First-principles data

GGA-PBEsol gives Ga4NiZn (C2/m, no. 12) (-2.25% biaxial (001) strain at constant perpendicular cell length) a mean nearest-neighbor separation of 2.409 Å, a minimum distance from Zn to its nearest neighbors of 2.510 Å and a longest Zn–neighbour distance in the first coordination sphere of 2.632 Å. GGA-PBEsol gives KMgH3 (Pm-3m) (+1.5% biaxial strain in the (001) plane, other dimensions held) a mean nearest-neighbor separation of 2.165 Å, a minimum distance from H to its nearest neighbors of 1.985 Å and a longest H–neighbour distance in the first coordination sphere of 2.014 Å. GGA-PBEsol gives Sr2CuCoO6 (P4/mmm) (+2% uniaxial strain along [100], other dimensions held) a mean nearest-neighbor separation of 2.037 Å, a minimum distance from Cu to its nearest neighbors of 1.906 Å and a longest Cu–neighbour distance in the first coordination sphere of 1.984 Å. r²SCAN predicts that a sheet of GeTe (-1% biaxial strain in its plane) has a mean nearest-neighbor separation of 2.715 Å, a thickness d from the bottommost to the topmost atom of 2.957 Å, a minimum distance from Te to its nearest neighbors of 2.715 Å and a longest Te–neighbour distance in the first coordination sphere of 3.316 Å. GGA-PBE gives Cd2HfO6Sn (P4/mmm, no. 123) (at the lattice parameters of Sr2HfSnO6) a mean nearest-neighbor separation of 2.220 Å and an average of the 12 shortest interatomic distances from the Cd site of 2.918 Å. GGA-PBEsol gives ordered Hf0.2Zr0.8O2 (I4/mmm, no. 139) (-2.25% biaxial (001) strain at constant perpendicular cell length) a mean nearest-neighbor separation of 2.155 Å, a minimum distance from O to its nearest neighbors of 2.148 Å and a longest O–neighbour distance in the first coordination sphere of 2.161 Å. PBE+D3(BJ) gives MoS3Se5W3 (P3m1, no. 156) (-3.6% biaxial (0001) strain at constant perpendicular cell length) a mean nearest-neighbor separation of 2.449 Å, a minimum distance from S to its nearest neighbors of 2.391 Å and a longest S–neighbour distance in the first coordination sphere of 2.392 Å. r²SCAN predicts that C5Ta4Zr (C2/m, no. 12) (+2.4% biaxial (001) strain at constant perpendicular cell length) has a mean nearest-neighbor separation of 2.242 Å, a minimum distance from Zr to its nearest neighbors of 2.308 Å and a longest Zr–neighbour distance in the first coordination sphere of 2.356 Å. GGA-PBE gives Ni3Au (Cmmm) (on the lattice of Ni3Cu) a mean nearest-neighbor separation of 2.347 Å and an average of the 10 shortest interatomic distances from the Au site of 2.536 Å. r²SCAN predicts that Al2LaLuO6 (I-42m, no. 121) (+3% biaxial (001) strain at constant perpendicular cell length) has a mean nearest-neighbor separation of 2.019 Å, a minimum distance from La to its nearest neighbors of 2.498 Å and a longest La–neighbour distance in the first coordination sphere of 2.926 Å. GGA-PBEsol predicts that PtTe4V (P2/m, no. 10) (+2.4% biaxial (001) strain at constant perpendicular cell length) has a mean nearest-neighbor separation of 2.701 Å, a minimum distance from V to its nearest neighbors of 2.693 Å and a longest V–neighbour distance in the first coordination sphere of 2.733 Å. r2SCAN+rVV10 gives ordered GeS0.5Se0.5 (Pm, no. 6) (+3% biaxial (001) strain at constant perpendicular cell length) a mean nearest-neighbor separation of 2.472 Å, a minimum distance from S to its nearest neighbors of 2.416 Å and a longest S–neighbour distance in the first coordination sphere of 2.485 Å. GGA-PBE gives ordered Ge0.125Si0.875 (P-4m2, no. 115) (-3% biaxial (001) strain at constant perpendicular cell length) a mean nearest-neighbor separation of 2.332 Å, a minimum distance from Si to its nearest neighbors of 2.325 Å and a longest Si–neighbour distance in the first coordination sphere of 2.366 Å. GGA-PBEsol predicts that an ultrathin sheet of C (strained +3% along both in-plane axes) has a mean nearest-neighbor separation of 1.463 Å, a thickness d from the bottommost to the topmost atom of 0.000 Å, a minimum distance from C to its nearest neighbors of 1.463 Å and a longest C–neighbour distance in the first coordination sphere of 1.463 Å. rev-vdW-DF2 gives CoNbSe4 (P-6m2) (-1.5% biaxial strain in the (0001) plane, other dimensions held) a mean nearest-neighbor separation of 2.483 Å, a minimum distance from Co to its nearest neighbors of 2.377 Å and a longest Co–neighbour distance in the first coordination sphere of 2.377 Å. GGA-PBEsol gives an ultrathin sheet of NiPS3 (remark: not the ground state) a mean nearest-neighbor separation of 2.117 Å, a thickness d from the bottommost to the topmost atom of 2.986 Å, an a of 5.729 Å and an average of the 6 shortest interatomic distances from the Ni site of 2.387 Å. GGA-PBE predicts that GeIrPd (P4/nmm, no. 129) (at the lattice parameters of PdNiGe) has a mean nearest-neighbor separation of 2.368 Å and an average of the 12 shortest interatomic distances from the Ir site of 2.660 Å. GGA-PBE gives CoFe2Mn (R3m, no. 160) (at the lattice parameters of Fe2CoPt) a mean nearest-neighbor separation of 2.541 Å and an average of the 12 shortest interatomic distances from the Mn site of 2.654 Å. GGA-PBEsol predicts that an ultrathin sheet of BrINi (strained +2% along both in-plane axes) has a mean nearest-neighbor separation of 2.601 Å, a thickness d from the bottommost to the topmost atom of 2.801 Å, a minimum distance from I to its nearest neighbors of 2.660 Å and a longest I–neighbour distance in the first coordination sphere of 2.660 Å. DFT-LDA gives CdSb (Pbca) (+1.5% biaxial strain in the (001) plane, other dimensions held) a mean nearest-neighbor separation of 2.802 Å, a minimum distance from Cd to its nearest neighbors of 2.802 Å and a longest Cd–neighbour distance in the first coordination sphere of 3.077 Å. GGA-PBEsol predicts that Hf3V2Al3 (P63/mcm) (on the lattice of Hf3Nb2Al3) has a mean nearest-neighbor separation of 2.756 Å and an average of the 8 shortest interatomic distances from the V site of 2.733 Å. GGA-PBEsol predicts that a sheet of BiSbS3 (+2.4% biaxial strain in its plane) has a mean nearest-neighbor separation of 2.552 Å, a thickness d from the bottommost to the topmost atom of 6.441 Å, a minimum distance from S to its nearest neighbors of 2.474 Å and a longest S–neighbour distance in the first coordination sphere of 2.662 Å. GGA-PBEsol gives CdCu2O3 (P3m1) (+1.6% biaxial strain in the (0001) plane, other dimensions held) a mean nearest-neighbor separation of 1.999 Å, a minimum distance from O to its nearest neighbors of 1.923 Å and a longest O–neighbour distance in the first coordination sphere of 2.212 Å. GGA-PBEsol gives InBNSb (R3m) (on the lattice of InBNAs) a mean nearest-neighbor separation of 1.824 Å and an average of the 3 shortest interatomic distances from the Sb site of 2.184 Å.